monoclinic ordered Pt2AgSe0.5S2.5 (Cm, no. 8) / HSE06 / calculated band gap: 0.96 eV
(1 1 0) tetragonal BaSr2Ca3 surface (P4/mmm, no. 123), t_film = 6.5 Å / HSE06 / calculated band gap: 0.00 eV
monoclinic RbLi2AcSb2 (C2/m, no. 12) / mBEEF / calculated band gap: 1.21 eV
InGa4Bi, (11-20) film, about 7 Å thick, with Sn for the outermost Ga / PBEsol / calculated band gap: 0.00 eV
(1 0 0) orthorhombic Pd3AuIn surface (Cmcm, no. 63), t_film = 6.9 Å / r2SCAN / calculated band gap: 0.00 eV
rhombohedral Zn2In2S5 (R3m, no. 160) / PBEsol+D3(BJ) / calculated band gap: 0.31 eV [lab value: band gap 2.65 eV (IIIa, 77 K, direct, E perpendicular to c, reflection)]
tetragonal MgSn3O4 (I4mm, no. 107), free-standing 2D crystal, 1L nanosheet / rev-vdW-DF2 / calculated band gap: 0.93 eV
(0 0 1) tetragonal ScMnGe surface (P4/nmm, no. 129), t_film = 13.4 Å / HSE06 / calculated band gap: 0.00 eV
orthorhombic Lu3In5 (Cmmm, no. 65) / OFR2 / calculated band gap: 0.00 eV
(1 0 1) tetragonal AgCu9 surface (P4/mmm, no. 123), t_film = 5.1 Å / HSEsol / calculated band gap: 0.00 eV
monoclinic BaHBr2 (P2/m, no. 10) / DSH / calculated band gap: 7.19 eV
Rh2NiGe (Fm-3m), (110) surface, 8.3 Å film / r2SCAN / calculated band gap: 0.00 eV